DFT results

Crystal; Case; Functional; Remark; C_Q(¹⁷O) [MHz]; Asymmetry parameter η of the electric field gradient tensor
amorphous In-Ga-Zn-O (In:Ga:Zn = 2:3:1); "O atom (bonded to 1 In and 2 Ga; 3.58 Å from the defect) at interstitial H (charge -1; as H on metal; nearest metals Ga at 1.6 Å, Ga at 2.3 Å, Ga at 2.5 Å, Ga at 2.7 Å and Ga at 3.0 Å)"; r²SCAN; "such values missed their lab check; a learned potential made the glass; usually not the lowest form at this charge"; 5.22; 0.61